[GGA-PBEsol] CaMg5AlGa (space group C2/c): volume per atom = 23.1 Å³ per atom